First-principles data

* trigonal Al$_{3}$P$_{2}$As [P3m1]: GFN1-xTB (tight binding) minimum optical phonon frequency ω$_{min}$ at the Γ point (imaginary modes negative) 60.25 cm-1
* cubic Al$_{4}$P$_{3}$N [P$\bar{4}$3m]: GFN1-xTB (tight binding) minimum optical phonon frequency ω$_{min}$ at the Γ point (imaginary modes negative) 122.0 cm-1